Simulation summary

MgPd$_{2}$Zn$_{3}$ (No. 12) was studied in r2SCAN meta-GGA, where its avg. Bader charge (Mg) equals 1.59 e, its avg. Bader charge (Pd) equals -1.02 e and its avg. Bader charge (Zn) equals 0.15 e.

Within r2SCAN meta-GGA, Pd$_{4}$Sn$_{3}$Sr$_{2}$Zn (No. 115) is found to have a crystallographic density D$_{x}$ of 7.54 g cm⁻³.

CSe$_{3}$Ti$_{3}$ (No. 11) was studied in r2SCAN meta-GGA, where its mean atoms-in-molecules (AIM) basin volume for Ti equals 9.4 Å^3, its mean atoms-in-molecules (AIM) basin volume for C equals 14.7 Å^3 and its mean atoms-in-molecules (AIM) basin volume for Se equals 25.7 Å^3.

Within r2SCAN meta-GGA, As$_{2}$BaCuMg (No. 119) is found to have a stiffness matrix element C$_{11}$ of 100 GPa, a stiffness matrix element C$_{12}$ of 27.6 GPa, a stiffness matrix element C$_{13}$ of 43.3 GPa, a stiffness matrix element C$_{33}$ of 53.4 GPa, a stiffness matrix element C$_{44}$ of 28.8 GPa and a stiffness matrix element C$_{66}$ of 26.3 GPa.

Ca$_{3}$Rh$_{2}$Zn$_{9}$ (No. 71) was studied in r2SCAN meta-GGA, where its worst-axis resistivity scaling figure of merit ρ$_{0}$ × λ equals 29.3 ×10⁻¹⁶ Ω m².

Within r2SCAN meta-GGA, GeRu$_{5}$Ta$_{4}$ (No. 123) is found to have a mean atoms-in-molecules (AIM) basin volume for Ta of 13.4 Å^3, a mean atoms-in-molecules (AIM) basin volume for Ru of 17.4 Å^3 and a mean atoms-in-molecules (AIM) basin volume for Ge of 12.6 Å^3.

Within r2SCAN+rVV10 shifted to the HSE06 gap, BBiS$_{4}$Sn (No. 4) is found to have a static index of refraction (electronic only) of 2.83, an optical permittivity ε$_{opt}$ of 8.02, an index of refraction at 589 nm of 3.16, a Δn(λ → ∞) of 0.279, a birefringence value (Δn) at λ = 589 nm of 0.398 and a direct absorption onset at α = 1 μm⁻¹ of 2.54 eV.

Within r2SCAN meta-GGA, Ni$_{4}$SnZr (No. 216) is found to have an unscreened Drude plasma energy of 2.76 eV, a position of the lowest plasmon resonance of 15.27 eV, an opaque-surface solar absorptance α$_{sol}$ of 39 %, a visible transmittance T$_{vis}$ at a film thickness of 10 nm of 15 % and an average interband contribution to Im(ε) in the 800–2500 nm range of 47.